First-principles data

| crystal | space group | theory | enthalpy of formation [eV per atom] |
|---|---|---|---|
| trigonal Na2Zr6O6N3 | #162 | r2SCAN meta-GGA | -2.6 |